Calculations on a free pair of neutral lithium and chromium atoms (lowest state found, E(AB) − E(A) − E(B)) with scalar-relativistic Hartree-Fock (remark: not checked against measurements) yield an interaction potential at an internuclear distance of 0.07 Å of 9115.0 eV, an interaction potential at an internuclear distance of 0.1 Å of 5388.7 eV, an interaction potential at an internuclear distance of 0.125 Å of 3798.4 eV, an interaction potential at an internuclear distance of 0.15 Å of 2816.2 eV, an interaction potential at an internuclear distance of 0.2 Å of 1685.0 eV and an interaction potential at an internuclear distance of 0.25 Å of 1068.8 eV.

Calculations on a free pair of neutral silicon and tellurium atoms (lowest state found, E(AB) − E(A) − E(B)) with scalar-relativistic LDA (remark: not checked against measurements) yield an interaction potential at an internuclear distance of 0.6 Å of 798.7 eV, an interaction potential at an internuclear distance of 0.7 Å of 486.4 eV, an interaction potential at an internuclear distance of 0.8 Å of 296.2 eV, an interaction potential at an internuclear distance of 0.9 Å of 185.4 eV, an interaction potential at an internuclear distance of 1 Å of 120.1 eV and an interaction potential at an internuclear distance of 1.1 Å of 79.71 eV.

With scalar-relativistic PBE0, we obtain for a free pair of neutral silicon and tantalum atoms (lowest state found, E(AB) − E(A) − E(B)) (remark: not checked against measurements; lacks spin-orbit coupling, which matters here) an interaction potential at an internuclear distance of 0.9 Å of 184.7 eV, an interaction potential at an internuclear distance of 1 Å of 117.4 eV, an interaction potential at an internuclear distance of 1.1 Å of 74.12 eV, an interaction potential at an internuclear distance of 1.2 Å of 46.95 eV, an interaction potential at an internuclear distance of 1.3 Å of 29.92 eV and an interaction potential at an internuclear distance of 1.4 Å of 19.07 eV.

Calculations on an isolated pair of neutral Se and Sn atoms (lowest electronic state found, relative to the separate atoms) with scalar-relativistic PBE0 (remark: not checked against measurements) yield an interaction potential at an internuclear distance of 0.7 Å of 833.9 eV, an interaction potential at an internuclear distance of 0.8 Å of 509.6 eV, an interaction potential at an internuclear distance of 0.9 Å of 310.5 eV, an interaction potential at an internuclear distance of 1 Å of 192.0 eV, an interaction potential at an internuclear distance of 1.1 Å of 121.4 eV and an interaction potential at an internuclear distance of 1.2 Å of 78.11 eV.

With scalar-relativistic MP2, we obtain for a free pair of neutral cobalt and lead atoms (lowest state found, E(AB) − E(A) − E(B)) (remark: not checked against measurements; lacks spin-orbit coupling, which matters here; less sure, as one determinant describes the pair poorly) an interaction potential at an internuclear distance of 1.3 Å of 50.11 eV, an interaction potential at an internuclear distance of 2 Å of 0.637 eV and an interaction potential at an internuclear distance of 2.2 Å of -0.917 eV.

Calculations on a free pair of neutral vanadium and lead atoms (lowest state found, E(AB) − E(A) − E(B)) with scalar-relativistic LDA (remark: not checked against measurements; lacks spin-orbit coupling, which matters here) yield an interaction potential at an internuclear distance of 1 Å of 185.7 eV, an interaction potential at an internuclear distance of 1.1 Å of 123.1 eV, an interaction potential at an internuclear distance of 1.2 Å of 82.02 eV, an interaction potential at an internuclear distance of 1.3 Å of 53.81 eV, an interaction potential at an internuclear distance of 1.4 Å of 34.82 eV and an interaction potential at an internuclear distance of 1.5 Å of 22.25 eV.

Calculations on a free pair of neutral neon and potassium atoms (lowest state found, E(AB) − E(A) − E(B)) with scalar-relativistic PBE0 (remark: not checked against measurements) yield an interaction potential at an internuclear distance of 2.6 Å of 0.131 eV, an interaction potential at an internuclear distance of 2.8 Å of 0.078 eV and an interaction potential at an internuclear distance of 3 Å of 0.050 eV.

With scalar-relativistic Hartree-Fock, we obtain for a free pair of neutral copper and yttrium atoms (lowest state found, E(AB) − E(A) − E(B)) (remark: not checked against measurements) an interaction potential at an internuclear distance of 0.25 Å of 11441.1 eV, an interaction potential at an internuclear distance of 0.3 Å of 7393.6 eV, an interaction potential at an internuclear distance of 0.35 Å of 4935.0 eV, an interaction potential at an internuclear distance of 0.4 Å of 3449.6 eV, an interaction potential at an internuclear distance of 0.45 Å of 2461.3 eV and an interaction potential at an internuclear distance of 0.5 Å of 1794.5 eV.

With scalar-relativistic PBE0, we obtain for a free pair of neutral vanadium and bismuth atoms (lowest state found, E(AB) − E(A) − E(B)) (remark: not checked against measurements) an interaction potential at an internuclear distance of 0.3 Å of 10603.5 eV, an interaction potential at an internuclear distance of 0.35 Å of 7063.7 eV, an interaction potential at an internuclear distance of 0.4 Å of 4831.7 eV, an interaction potential at an internuclear distance of 0.45 Å of 3424.2 eV, an interaction potential at an internuclear distance of 0.5 Å of 2497.3 eV and an interaction potential at an internuclear distance of 0.6 Å of 1380.8 eV.

With scalar-relativistic LDA, we obtain for a free pair of neutral aluminum and ruthenium atoms (lowest state found, E(AB) − E(A) − E(B)) (remark: not checked against measurements) an interaction potential at an internuclear distance of 1.8 Å of -2.051 eV and an interaction potential at an internuclear distance of 2 Å of -3.442 eV.

Calculations on a free pair of neutral iodine and thallium atoms (lowest state found, E(AB) − E(A) − E(B)) with scalar-relativistic ωB97M-V (remark: not checked against measurements; lacks spin-orbit coupling, which matters here) yield an interaction potential at an internuclear distance of 1.2 Å of 154.8 eV, an interaction potential at an internuclear distance of 1.3 Å of 101.5 eV, an interaction potential at an internuclear distance of 1.4 Å of 67.21 eV, an interaction potential at an internuclear distance of 1.5 Å of 44.65 eV, an interaction potential at an internuclear distance of 1.6 Å of 29.51 eV and an interaction potential at an internuclear distance of 1.8 Å of 12.04 eV.

With scalar-relativistic r2SCAN, we obtain for a free pair of neutral hafnium and tantalum atoms (lowest state found, E(AB) − E(A) − E(B)) (remark: not checked against measurements) an interaction potential at an internuclear distance of 0.9 Å of 431.9 eV and an interaction potential at an internuclear distance of 1 Å of 254.6 eV.